| Compound | Symmetry | System | Method | Net moment [μB per atom] |
|---|---|---|---|---|
| NiGeO3 | R-3 | (0001) surface, 4.5 Å film | r²SCAN+rVV10 | 0.40 |